Calculated properties

r2SCAN on HSE06 geometries gives a substitutional aluminum impurity complexed with a substitutional gallium impurity (AlSi–GaSi) in diamond cubic Si (Fd-3m) (charge -1, spin 1/2, about C3v symmetry, nucleus: Si with 4 Si at 2.35 to 2.36 Å, 5.83 Å from the atom with the most spin, mean of 3 alike) (remark: the isotropic part lacks core polarization) an isotropic ²⁹Si hyperfine coupling a of -10.8 MHz and an axial ²⁹Si hyperfine coupling b (A∥ = a + 2b) of -1.81 MHz.